DFT results

## aminated m-HfO2(001) (3.8 μ-NH2 and 3.8 μ-OH per nm²), reaction NH2* + BuSH → SBu* + NH3 (BuSH = butanethiol), 1.06 nm² surface unit cell
r2SCAN+rVV10 results
remark: the slab has a lower form
d_TS(H–N) of the bond formed in the reaction: 1.38 Å
d_TS(Hf–S) of the bond formed in the reaction: 2.83 Å
d_TS(S–H) of the bond cleaved in the reaction: 1.60 Å
shorter of the two scissile hafnium–nitrogen bond distances at the transition state: 2.36 Å
hafnium–nitrogen distance in the transition state for the longer of the two such bonds broken in the reaction: 2.46 Å
lower bound on the saddle-point imaginary frequency: 817 1/cm

## gaseous ZrCl, name: zirconium monochloride
ωB97M-V//ωB97X-D3(BJ) results
remark: a ground state's spin is unsure
E_el(doublet) − E_el(quartet): 0.00 eV

## neutral Mn atom interacting with a neutral Os atom in vacuum, energetically lowest electronic state obtained
scalar-relativistic r2SCAN results
HOMO eigenvalue at an interatomic distance of 0.7 Å: -4.67 eV
HOMO eigenvalue at an interatomic distance of 0.8 Å: -4.40 eV
HOMO eigenvalue at an interatomic distance of 0.9 Å: -4.36 eV
HOMO eigenvalue at an interatomic distance of 1 Å: -4.31 eV
HOMO eigenvalue at an interatomic distance of 1.1 Å: -3.56 eV
HOMO eigenvalue at an interatomic distance of 1.2 Å: -3.66 eV

## monoclinic (P21/c) HfO2 with La on 6.25% of the cation sites and Ta on 6.25% of the cation sites, stress-free, one quasi-random Hf28La2Ta2O64 cell
r2SCAN+rVV10 results
mass density: 9.917 g/cm³
effective polar-mode frequency: 329 1/cm

## polar orthorhombic HfO2 (space group 29) with cation-site Ba at 3.12% and compensating O vacancies on 1.56% of the O sublattice, (111) film, in-plane biaxial strain 0%, a single quasi-random Hf31BaO63 configuration, best (lowest) unconstrained path found for reversing P in 32 f.u.
r2SCAN+rVV10 results
V_TS per cation: 33.81 Å^3
calculated energy band gap (at the transition state): 4.6 eV

## zinc-blende gallium arsenide (space group F-43m, No. 216), Fe_i, neutral charge state, spin moment 2 μ_B, defect density 1×10²⁰ cm⁻³
HSE06 (partly with r2SCAN force constants) + T-matrix and Boltzmann transport results
remark: the same calculation in r2SCAN missed its lab check; leaves out scattering by the defect's spin or reorientation
κ_L (300 K, massless defect, IFC perturbation only): 34.3 W/(m K)

## amorphous Ga2O3 with one added Cu atom, charge state +2, averaged over cells
r2SCAN results
remark: a learned potential made the glass
Bader charge of Cu at the highest-energy point of the migration path: 1.12 e
total spin magnetic moment at the top of the migration barrier: 1 μB
nearest-neighbour distance of Cu at the migration saddle point: 1.87 Å
network deformation energy of the glass in the activated state of the diffusion hop: 3.23 eV

## amorphous In-Ga-Zn oxide (In:Ga:Zn = 1:1:4), Zn atom (bonded to 4 O; 3.71 Å from the defect) at an O vacancy holding one H (charge +1; as H on metal; the missing O was bonded to 4 Zn; nearest metals Zn at 2.1 Å, Zn at 2.3 Å, Zn at 2.4 Å, Zn at 2.6 Å and Zn at 3.3 Å)
HSE06 on r2SCAN geometries results
remark: such values missed their lab check; a learned potential made the glass; includes a lasting rearrangement of the glass
C_Q (e²qQ/h) of ⁶⁷Zn: 16.5 MHz

## wurtzite AlN with Er on 41.7% of the cation sites, stress-free, one quasi-random Al28Er20N48 cell
r2SCAN results
low-frequency dielectric constant for E ⊥ c, clamped cell: 10.34
ε_zz (static, z ∥ c) at constant strain: 13.24

## Si36O75H6 model of amorphous SiO2 with a 1:6 OH-to-Si ratio, one CO2 molecule, single-cell bottleneck in a ring containing 10 silicon and 10 oxygen atoms, center-to-nearest-atom distance 2.44 Å in the pristine glass, closest approach 2.59 Å between C and O, evaluated at the transition state
r2SCAN+rVV10 results
remark: the glass is a bond-switching model
highest harmonic eigenfrequency of the guest with the glass immobilised: 2430 1/cm
2nd highest harmonic normal-mode frequency of the gas species with the glass network fixed: 1360 1/cm
ω_harm of the guest (3rd highest mode, fixed host): 630 1/cm
harmonic vibrational frequency of the guest's 4th highest mode with the glass atoms frozen: 620 1/cm
harmonic vibrational frequency of the guest's 5th highest mode with the glass atoms frozen: 230 1/cm
harmonic vibrational frequency of the guest's 6th highest mode with the glass atoms frozen: 220 1/cm

## fcc Cu(001)/Cu(001) interface with 7 × 10¹⁴ O atoms/cm² between the two sides, stack order bottom → top, close-packed rows ∥
RPBE results
remark: the same calculation in r2SCAN missed its lab check; an idealized interface; the parted faces rebuild
work of separation along the weakest cleavage plane: 0.78 J m-2

## gas-phase dissociative ionization e⁻ + SiMe3(CH2tBu) → SiMe2(CH2tBu) + CH3⁺ + 2 e⁻
B2GP-PLYP-D3(BJ)//ωB97X-D3(BJ) results
remark: not checked against measurements
thermochemical threshold E_th(0 K): 13.56 eV

## perovskite CaZrO3, (110) film at 0% biaxial strain, space group P-1, pseudocubic axes a ≤ b
PBEsol on r2SCAN+rVV10 geometries results
remark: not checked against measurements
mean Born effective charge Z*_aa of Ca: 2.35 e
average Born effective charge of Ca along the b axis: 2.45 e
average Born effective charge of Ca along the c axis: 2.45 e
mean Born effective charge Z*_aa of Zr: 5.74 e
average Born effective charge of Zr along the b axis: 5.85 e
average Born effective charge of Zr along the c axis: 5.85 e

## SrTiO3/CaHfO3 superlattice (perovskite structure, (111) orientation), 3 and 1 cation planes in turn, stress-free, space group R3, pseudocubic axes a ≤ b ≤ c
PBEsol results
remark: not checked against measurements
unit cell parameter a: 3.926 Å
lattice constant b: 3.926 Å
c lattice parameter: 3.927 Å
V per formula unit: 60.54 Å^3
average bond angle at the anions bridging octahedra: 162.3 °
maximum deviation of the cell angles from 90°: 0.2 °

## bare W(110) versus amorphous SiO2 with 4.1 OH per nm², initial uptake of (cyclopentadienyl)trimethoxohafnium after the inhibitor acetic acid (100 Pa; a full layer wherever it stays), precursor at 10 Pa
transition-state theory on rev-vdW-DF2//r2SCAN+rVV10 (no better than guessing on published processes) results
remark: this method missed its lab check on sticking probabilities; first steps on ideal surfaces, not a film's selectivity; one patch of a glass that a learned potential made; the slab has a lower form; this approach missed its lab check on selectivity; uptake on SiO2 may be too low; uptake on W(110) is rough
log10(R_W(110)/R_SiO2) for uptake at 150 °C: -30.9

## thermal ALD of Ru on Ru(0001) from Ru(cymene)(chd), then O2, then H2, doses: 10 Pa for 2 s then 100 Pa for 10 s then 100 Pa for 10 s, with 5 s purges, chd: 1,3-cyclohexadiene, cymene: p-cymene
a mean-field microkinetic model on rev-vdW-DF2 (worse than guessing on published processes) results
remark: this model missed its lab check; the model has no sink for the precursor's carbon, so any that stays limits growth; no growth of Ru, with solid RuO2 favoured; that may be false, as this functional puts deposition too far uphill
net Ru loading per cycle at T = 100 °C: 0.00 atoms/nm²

## gas-phase reaction Hf(NMe2)3(OPh) → Hf(NMe2)3 + OPh
a collision-limit estimate on CCSD(T)//PBE0-D3(BJ) results
remark: not checked against measurements
log10 of an upper bound on the high-pressure rate constant in s⁻¹ at 200 °C: -31.2
log10 of an upper bound on the high-pressure rate constant in s⁻¹ at 300 °C: -22.4
log10 of an upper bound on the high-pressure rate constant in s⁻¹ at 400 °C: -16.2

## reaction Rh(hfac)(CO)2(g) + 2 CH3OH(g) → Rh(s) + 3/2 C2H2(g) + 6 CO(g) + 6 HF(g), hfac: hexafluoroacetylacetonate
rev-vdW-DF2 results
remark: this method missed its lab check, putting depositions too far uphill
ΔE_rxn (electronic): 6.83 eV
free energy change of the reaction at 200 °C, 1 bar of each gas: -1.57 eV
free energy change of the reaction at 300 °C, 1 bar of each gas: -3.14 eV
free energy change of the reaction at 400 °C, 1 bar of each gas: -4.72 eV

## hydroxyl-covered wurtzite-type ZnO(0001) bearing 5.6 bridge-bonded OH groups per square nanometer, surface Zn atom (bonded to 3 O, and to C of the adsorbate; 1.0 Å below the adsorbate-free surface's top heavy atom) beside reacted InMe3 (split into C2H6In (on O) and CH3 (on Zn)), 0.92 nm⁻² coverage
r2SCAN on r2SCAN+rVV10 geometries results
remark: the slab has an unscreened polarization field; other products may be lower
net Bader charge of the zinc atom in the ground state: 1.10 e
Zn Bader charge (core-hole state, incl. hole charge): 1.67 e

## HCl* + O* → OH* + Cl* on the Si-terminated IrSi(011) surface (b < a < c)
RPBE//rev-vdW-DF2 results
E_a relative to separately adsorbed reactants: 0.10 eV

## H2O on OH/H-terminated Si(100)-(2×1), one of each per dimer, with the OH groups all on one side of the dimer row, adsorbed without dissociation, 0.85/nm²
ωB97M-V//r2SCAN+rVV10 results
remark: not checked against measurements
electronic adsorption energy ΔE_ads, exothermic negative: -0.63 eV

## dissociation step *BH2OH → *BH2 + *OH on the (110) facet of W
harmonic transition-state theory on rev-vdW-DF2 results
remark: this method missed its lab check on barriers
log10(k_1/s⁻¹), forward step, T = 200 °C: 6.5
log10(k_1/s⁻¹), forward step, T = 300 °C: 7.7
log10(k_1/s⁻¹), forward step, T = 400 °C: 8.6
log10 k_b (s⁻¹ per site, unit coverages) at 300 °C: 4.8
common logarithm of the reaction probability per molecule striking the surface from the gas at 300 °C: 0.0

## *Mo(NH)(OH)Cl2 → *Mo(NH)Cl2 + *OH on β-Mo2N(001) (Mo/N-terminated)
optB88-vdW//rev-vdW-DF2 results
remark: the same calculation in rev-vdW-DF2 missed its lab check; the program warned about an electronic state
barrier height from the adsorbed reactant to the transition state: 1.15 eV

## (3 NH2 + 1 NH3) per 4 top Al atoms on AlN(0001), bis(acetylacetonato)dioxomolybdenum adsorbed, lateral cell area 1.00 nm², under 10 Pa of gas
transition-state theory on optB88-vdW//r2SCAN+rVV10 results
remark: not checked against measurements; crowded by its periodic images; the polar slab has an unscreened field
log10(θ) at adsorption-desorption equilibrium for the intact molecule, 250 °C, reactions ignored: -4.2